Calculated properties

an O vacancy holding two H in amorphous InGaZnO4 of low density (5.24 g/cm³), mean over sites; r²SCAN (remark: a learned potential made the glass; not checked against measurements); minimum single-hop migration barrier of H among metal sites, q = 0 0.77 eV; minimum single-hop activation energy for 2 M–H → M–H + OH (q = 0) 1.64 eV; lowest activation energy Ea for forming H₂ from two metal–hydrogen bonds in one step (charge 0) 1.33 eV
an O vacancy in amorphous In-Ga-Zn oxide (In:Ga:Zn = 5:1:6), mean over sites; HSE06 (relaxed in HSE06) (remark: a learned potential made the glass; not checked against measurements); minimum one-hop energy barrier for vacancy migration, charge +2 0.53 eV
V_O filled by two H in amorphous In-Ga-O, In:Ga = 3:1, mean of the values at the individual sites; HSE06 (relaxed in HSE06) (remark: a learned potential made the glass; not checked against measurements; only 4 of 8 sites gave a value; a larger cell would probably lower r2SCAN's barrier at most sites); lowest activation energy Ea for forming H₂ from two metal–hydrogen bonds in one step (charge 0) 1.24 eV
H at an interstitial site in amorphous In-Ga-Zn oxide (In:Ga:Zn = 1:1:2 at. ratio), mean of the values at the individual sites; HISS (remark: a learned potential made the glass; not checked against measurements; only 11 of 32 sites gave a value; in r2SCAN it would probably ionise first at some sites; a larger cell would probably lower r2SCAN's barrier at most sites); ΔE‡ of the lowest-barrier hop from H on metal to hydroxyl, defect charge -1 1.48 eV
amorphous indium gallium oxide (In:Ga = 1:2 in atomic ratio) with interstitial hydrogen, mean of the values at the individual sites; HSE06 (relaxed in HSE06) (remark: a learned potential made the glass; not checked against measurements); lowest single-hop oxygen-to-oxygen proton migration barrier, charge +1 0.76 eV
two H trapped at one O vacancy in amorphous In–Ga–Zn–O with an In:Ga:Zn cation ratio of 1:4:1, mean of the values at the individual sites; DD-PBE0 (remark: a learned potential made the glass; not checked against measurements); minimum single-hop migration barrier of H among metal sites, q = 0 0.92 eV; minimum single-hop activation energy for 2 M–H → M–H + OH (q = 0) 1.17 eV; lowest activation energy Ea for forming H₂ from two metal–hydrogen bonds in one step (charge 0) 1.54 eV
V_O in a-In-Zn-O (In:Zn = 1:5), mean of the values at the individual sites; HSE (remark: a learned potential made the glass; not checked against measurements); minimum one-hop energy barrier for vacancy migration, charge +2 0.64 eV
an O vacancy holding two H in amorphous Ga2O3, mean over sites; HSE (remark: a learned potential made the glass; not checked against measurements); lowest activation energy Ea for forming H₂ from two metal–hydrogen bonds in one step (charge 0) 1.42 eV; minimum single-hop migration barrier of H among metal sites, q = 0 0.87 eV; minimum single-hop activation energy for 2 M–H → M–H + OH (q = 0) 1.39 eV
amorphous indium zinc oxide (In:Zn = 1:3 in atomic ratio) with interstitial hydrogen, site-averaged (n = 3), hydroxyl O bound to 1 In and 1 Zn; HSE (remark: a learned potential made the glass; not checked against measurements); lowest single-hop oxygen-to-oxygen proton migration barrier, charge +1 0.87 eV
interstitial H in amorphous In-Ga oxide (In:Ga = 1:1), mean over sites; HISS (remark: a learned potential made the glass; not checked against measurements; in r2SCAN it would probably ionise first at some sites); minimum single-hop migration barrier of H among metal sites, q = -1 0.94 eV
interstitial H in amorphous In-Ga-Zn oxide (In:Ga:Zn = 3:1:2), mean over 9 sites with 2 In + 1 Zn around the hydroxyl's O; HSE (remark: a learned potential made the glass; not checked against measurements); lowest single-hop oxygen-to-oxygen proton migration barrier, charge +1 0.76 eV
interstitial H in amorphous In-Ga-Zn oxide (In:Ga:Zn = 1:2:1), mean over 5 sites with 1 In + 1 Ga around the hydroxyl's O; HSE (remark: a learned potential made the glass; not checked against measurements); lowest single-hop oxygen-to-oxygen proton migration barrier, charge +1 0.88 eV